Calculated properties

rev-vdW-DF2 predicts that W adatom on free-standing monolayer 2H-WTe2 (remark: the same atoms are lower as another defect; such values missed their lab check) has a (1+/0) defect level above the top of the valence band of 0.27 eV, a (1+/0) defect level below the bottom of the conduction band of 0.83 eV and a vacuum-referenced (+1/0) charge transition level of -4.63 eV.

DFT-HSE06 predicts that interstitial chlorine (Cl_i) in alpha-gallium(III) oxide (space group #167) (remark: a lower state may be missing; the host's gap may be too narrow; this method missed its lab check) has a (3+/1+) defect level above the top of the valence band of 1.41 eV and a (3+/1+) defect level below the bottom of the conduction band of 3.22 eV.